Relaxed structures from a DFT study of interstitial Ar in Ge4Se3S (P-1)

They can include metastable forms and reference structures, such as a clean host or a free molecule. Learned potentials proposed many of the starting structures, and made any amorphous part.

A periodic cell (ArGe32S8Se24, charge +1, net moment 1 μB), relaxed in DD-RSH-CAM:
65
Lattice="-11.7588 0.0165 -0.0215 3.5389 -2.9523 -10.8487 -3.7098 -11.5476 0.0072" pbc="T T T"
Ge -0.355 -13.281 -10.292
Ge -9.42 -10.182 -9.797
Se -8.178 -13.93 -9.491
Ge -6.954 -7.555 -9.478
Ge -5.675 -13.501 -9.42
Ge -1.075 -7.713 -9.434
Ge -4.458 -4.918 -9.379
Ge 1.386 -4.8 -9.384
Ge -3.384 -10.623 -9.303
Se -2.598 -13.789 -9.244
Se -5.909 -10.99 -9.19
Se -0.152 -10.815 -9.234
Se -9.506 -7.761 -9.24
Se -3.574 -8.108 -9.136
Se -1.117 -5.185 -9.141
Se -6.986 -5.051 -9.114
Ge -10.036 -12.657 -8.349
S -9.027 -10.741 -7.328
Se -6.55 -8.024 -6.98
S -3.995 -5.269 -7.027
S -9.949 -5.11 -7.007
Se -1.591 -2.285 -6.965
S -2.944 -10.972 -6.931
Se -0.65 -7.987 -6.922
Ge -6.64 -10.605 -6.774
Se -7.881 -2.148 -6.811
Ge -12.344 -10.511 -6.653
Ge -4.012 -7.644 -6.661
Ge -9.878 -7.533 -6.682
Ge -1.612 -4.829 -6.663
Ge 0.963 -1.863 -6.704
Ge -7.582 -4.678 -6.617
Ar -4.639 -2.268 -6.221
Ge -4.218 -9.849 -4.181
Ge -10.19 -9.792 -4.097
Ge -7.879 -6.962 -4.068
Ge -1.973 -6.976 -4.113
Ge -11.265 -3.964 -4.114
Ge -8.858 -1.219 -4.135
Ge -5.505 -4.026 -3.869
Ge -3.046 -1.086 -3.9
Se -11.229 -6.512 -3.788
Se -10.084 -12.315 -3.719
Se -4.194 -12.338 -3.732
S -7.821 -9.375 -3.715
S -1.901 -9.396 -3.741
Se -5.364 -6.577 -3.705
S -8.884 -3.621 -3.72
S -3.084 -3.538 -3.634
Se -10.698 -9.381 -1.622
Se -4.92 -9.334 -1.615
Se -8.333 -6.492 -1.562
Se -2.463 -6.44 -1.574
Se -11.79 -3.599 -1.596
Se -9.31 -0.769 -1.619
Ge -13.18 -9.794 -1.392
Se -5.936 -3.619 -1.407
Se -3.533 -0.685 -1.438
Ge -7.481 -9.703 -1.326
Ge -10.813 -6.864 -1.284
Ge -8.472 -3.949 -1.329
Ge -2.588 -3.893 -1.322
Ge -0.019 -1.122 -1.279
Ge -4.957 -6.789 -1.199
Ge -6.051 -1.062 -1.207
